DFT results

compound	symmetry	theory	result
Pt₂CuLi	Fm-3m, #225	HSE06	second-order elastic constant C44 93.42 GPa; Poisson's ratio (Voigt–Reuss–Hill average) 0.395
BiSO	I4/mmm, #139	PET-OMAD-S (machine-learned potential)	second-order elastic constant C44 9.23 GPa; Poisson's ratio (Voigt–Reuss–Hill average) 0.356
HfTiNbN₃	I4mm, #107	SevenNet-0 (machine-learned potential)	second-order elastic constant C44 77.67 GPa; Poisson's ratio (Voigt–Reuss–Hill average) 0.347; polycrystalline longitudinal elastic wave velocity vl 6.963 km s⁻¹; isotropic aggregate VS 3.368 km s⁻¹; θD^el 507.4 K
Zr₂CTe	P6₃/mmc, #194	PET-MAD-S 1.6 (machine-learned potential)	second-order elastic constant C44 99.72 GPa; Poisson's ratio (Voigt–Reuss–Hill average) 0.219; polycrystalline longitudinal elastic wave velocity vl 5.811 km s⁻¹; isotropic aggregate VS 3.484 km s⁻¹; θD^el 436.8 K
ZnAl₂SnBi₄	I-42m, #121	PET-OMAD-S (machine-learned potential)	second-order elastic constant C44 23.88 GPa; Poisson's ratio (Voigt–Reuss–Hill average) 0.303; polycrystalline longitudinal elastic wave velocity vl 3.055 km s⁻¹; isotropic aggregate VS 1.623 km s⁻¹; θD^el 168.3 K
Pd₂AuCu	P4/mmm, #123	MACE-MPA-0 (machine-learned potential)	second-order elastic constant C44 85.02 GPa; Poisson's ratio (Voigt–Reuss–Hill average) 0.358; polycrystalline longitudinal elastic wave velocity vl 3.977 km s⁻¹; isotropic aggregate VS 1.871 km s⁻¹; θD^el 252.3 K
Hg₃Zn₅S₅Se₃	P3m1, #156	Stillinger-Weber (force field)	second-order elastic constant C44 24.97 GPa; Poisson's ratio (Voigt–Reuss–Hill average) 0.343; polycrystalline longitudinal elastic wave velocity vl 4.287 km s⁻¹; isotropic aggregate VS 2.098 km s⁻¹; θD^el 247.6 K
Nb5Ru	P4/mmm	PET-OMat-S (machine-learned potential)	second-order elastic constant C44 31.70 GPa; Poisson's ratio (Voigt–Reuss–Hill average) 0.394; polycrystalline longitudinal elastic wave velocity vl 5.296 km s⁻¹; isotropic aggregate VS 2.215 km s⁻¹; θD^el 287.1 K